First-principles data

crystal, symmetry, case, functional, remark, result, experimental value
LiAg₂BiSe₄, I4̄, -, r2SCAN, -, calculated density 5.659 g cm⁻³; average nearest-neighbour interatomic distance 2.574 Å; a 6.070 Å; lattice constant c 11.91 Å; average distance from the Bi site to its 4 nearest neighbors 2.661 Å, -
Sr3SnH2, Cmcm, -, HSE06, -, calculated density 3.911 g cm⁻³; average nearest-neighbour interatomic distance 2.600 Å; a 9.548 Å; lattice parameter b 12.34 Å; lattice constant c 5.529 Å; average distance from the Sn site to its 8 nearest neighbors 3.591 Å, -
CaRu₄Sb₁₂ skutterudite, -, -, PBEsol, -, calculated density 7.934 g cm⁻³; average nearest-neighbour interatomic distance 2.661 Å; a 9.274 Å; average distance from the Ru site to its 6 nearest neighbors 2.609 Å, -
Ru4Pd4Ni, I4/mmm, -, PBEsol, -, calculated density 12.01 g cm⁻³; average nearest-neighbour interatomic distance 2.599 Å; a 8.091 Å; lattice constant c 3.754 Å; average distance from the Ru site to its 12 nearest neighbors 2.663 Å, -
La2Cu3Al4Ge, P-4m2, -, r2SCAN, -, calculated density 5.687 g cm⁻³; average nearest-neighbour interatomic distance 2.639 Å; a 4.304 Å; lattice constant c 10.23 Å; avg. 1NN shell distance (Cu site) 2.513 Å, -
IrNiCu3Al5, P4mm, -, r2SCAN, -, calculated density 7.490 g cm⁻³; average nearest-neighbour interatomic distance 2.539 Å; a 2.948 Å; lattice constant c 14.71 Å; average distance from the Ir site to its 14 nearest neighbors 2.751 Å, -
Pb₄HgSe₂Te₃, I4mm, -, r2SCAN, -, calculated density 8.148 g cm⁻³; average nearest-neighbour interatomic distance 3.045 Å; a 4.431 Å; lattice constant c 32.60 Å; average distance from the Hg site to its 6 nearest neighbors 3.191 Å, -
Ta2Cd, I4/mmm, -, r2SCAN, -, calculated density 13.90 g cm⁻³; average nearest-neighbour interatomic distance 2.853 Å; a 3.432 Å; lattice constant c 9.620 Å; average distance from the Cd site to its 10 nearest neighbors 2.996 Å, -
AgInAl₂Te₄, I4̄, -, PBEsol, -, calculated density 5.557 g cm⁻³; average nearest-neighbour interatomic distance 2.721 Å; a 7.334 Å; lattice constant c 8.745 Å; average distance from the In site to its 4 nearest neighbors 3.239 Å, -
Hg2C, Fm-3m, -, r2SCAN, -, calculated density 12.70 g cm⁻³; average nearest-neighbour interatomic distance 2.599 Å; a 6.002 Å; average distance from the Hg site to its 4 nearest neighbors 2.599 Å, -
Cu3AsSe4, P-43m, -3% uniaxial strain along [001], r2SCAN, -, calculated density 5.662 g cm⁻³; average nearest-neighbour interatomic distance 2.390 Å; min. As–1NN distance 2.478 Å; largest As–ligand distance in the first coordination shell 2.478 Å; mean ε_trans 1.205 %, "unstrained Cu3AsSe4 (I-42m): density 5.74 g/cm³ (298 K, pycnometric)"
Ag2VCl5Br, I4mm, -, r2SCAN, -, calculated density 3.294 g cm⁻³; average nearest-neighbour interatomic distance 2.403 Å; a 7.283 Å; lattice constant c 9.956 Å; average distance from the Ag site to its 12 nearest neighbors 3.647 Å, -
MoRu₂Zn, Fm3̄m, -, r2SCAN, -, calculated density 10.78 g cm⁻³; average nearest-neighbour interatomic distance 2.629 Å; a 6.072 Å; average distance from the Mo site to its 8 nearest neighbors 2.629 Å, -
Mg4Au3Ga, R-3m, -, r2SCAN, -, calculated density 8.931 g cm⁻³; average nearest-neighbour interatomic distance 2.804 Å; a 4.633 Å; lattice constant c 22.75 Å; average distance from the Ga site to its 14 nearest neighbors 3.025 Å, -
Mg₆Pd₈PbAs, P2/m, -, r2SCAN, -, calculated density 8.210 g cm⁻³; average nearest-neighbour interatomic distance 2.692 Å; a 7.854 Å; lattice parameter b 4.467 Å; lattice constant c 7.874 Å; lattice angle β of the conventional cell 110.5 deg, -
Mg₂ZrAg, I4/mmm, -, r2SCAN, -, calculated density 5.072 g cm⁻³; average nearest-neighbour interatomic distance 2.952 Å; a 4.967 Å; lattice constant c 13.15 Å; average distance from the Ag site to its 8 nearest neighbors 2.928 Å, -
Pd₃Cu₂AgIn₂, R3m, -, r2SCAN, -, calculated density 10.40 g cm⁻³; average nearest-neighbour interatomic distance 2.701 Å; a 4.454 Å; lattice constant c 21.86 Å; avg. 1NN shell distance (Cu site) 2.834 Å, -
Hf₈Zn, I4/mmm, -, PBEsol, -, calculated density 13.38 g cm⁻³; average nearest-neighbour interatomic distance 3.051 Å; a 9.339 Å; lattice constant c 4.250 Å; average distance from the Hf site to its 14 nearest neighbors 3.246 Å, -
CrAg₂, Cmcm, -, r2SCAN, not the ground state, calculated density 8.604 g cm⁻³; average nearest-neighbour interatomic distance 2.866 Å; a 3.996 Å; lattice parameter b 12.44 Å; lattice constant c 4.157 Å; average distance from the Ag site to its 12 nearest neighbors 2.899 Å, -
Pb₂ZnO₂Cl₂, C2/m, -, r2SCAN+rVV10, -, calculated density 6.982 g cm⁻³; average nearest-neighbour interatomic distance 2.247 Å; a 11.50 Å; lattice parameter b 3.790 Å; lattice constant c 7.490 Å; lattice angle β of the conventional cell 121.9 deg, -
Mn2Ag2AsS6, C2, -, PBEsol, -, calculated density 5.032 g cm⁻³; average nearest-neighbour interatomic distance 2.370 Å, -
Ga₅N₂PAs₂, R3m, -, r2SCAN, -, calculated density 5.297 g cm⁻³; average nearest-neighbour interatomic distance 2.161 Å; a 3.662 Å; lattice constant c 45.13 Å; avg. 1NN shell distance (Ga site) 2.235 Å, -
YCuP2Se6, P-31c, -, r2SCAN+D3(BJ), -, calculated density 4.686 g cm⁻³; average nearest-neighbour interatomic distance 2.308 Å; a 6.462 Å; lattice constant c 13.49 Å; average distance from the Y site to its 6 nearest neighbors 2.864 Å, -
Zn₂Cd₃SeTe₄, Cm, -, r2SCAN, -, calculated density 5.638 g cm⁻³; average nearest-neighbour interatomic distance 2.634 Å; a 14.73 Å; lattice parameter b 4.447 Å; lattice constant c 10.90 Å; lattice angle β of the conventional cell 119.3 deg, -
BaZrSe3, I4/mcm, -, HSE06, -, calculated density 5.491 g cm⁻³; average nearest-neighbour interatomic distance 2.781 Å; a 7.243 Å; lattice constant c 10.73 Å; average distance from the Se site to its 2 nearest neighbors 2.656 Å, -
cobalt monosilicide (CoSi), C2/m, -, r2SCAN, -, calculated density 6.269 g cm⁻³; average nearest-neighbour interatomic distance 2.307 Å; a 10.87 Å; lattice parameter b 3.635 Å; lattice constant c 4.763 Å; lattice angle β of the conventional cell 101.6 deg, "CoSi (B20, P213): density 6.5 g/cm³"
Ba₄Cu, Fdd2, -, r2SCAN, -, calculated density 3.676 g cm⁻³; average nearest-neighbour interatomic distance 3.204 Å; a 15.15 Å; lattice parameter b 15.77 Å; lattice constant c 9.270 Å; average distance from the Cu site to its 6 nearest neighbors 3.225 Å, -
CoLa2C2, I4/mmm, -, PBEsol, -, calculated density 6.690 g cm⁻³; average nearest-neighbour interatomic distance 2.113 Å; a 3.844 Å; lattice constant c 12.12 Å; average distance from the Co site to its 2 nearest neighbors 1.769 Å, -
tin monosulfide (SnS), P2₁/m, -, rVV10, -, calculated density 4.889 g cm⁻³; average nearest-neighbour interatomic distance 2.671 Å; a 4.269 Å; lattice parameter b 4.123 Å; lattice constant c 6.061 Å; lattice angle β of the conventional cell 106.3 deg, "SnS (orthorhombic, Pnma): density 5.2 g/cm³"
Pt₃AgCd₂, P4/mmm, -, r2SCAN, -, calculated density 15.12 g cm⁻³; average nearest-neighbour interatomic distance 2.846 Å; a 2.924 Å; lattice constant c 11.79 Å; average distance from the Cd site to its 12 nearest neighbors 2.878 Å, -
YAu2Sn2, P4/nmm, -, PBEsol, -, calculated density 10.41 g cm⁻³; average nearest-neighbour interatomic distance 2.790 Å; a 4.428 Å; lattice constant c 11.72 Å; avg. 1NN shell distance (Au site) 2.736 Å, -
V3SnC, Cmcm, -, r2SCAN, -, calculated density 6.918 g cm⁻³; average nearest-neighbour interatomic distance 2.167 Å; a 3.073 Å; lattice parameter b 11.08 Å; lattice constant c 7.994 Å; average distance from the Sn site to its 8 nearest neighbors 2.785 Å, -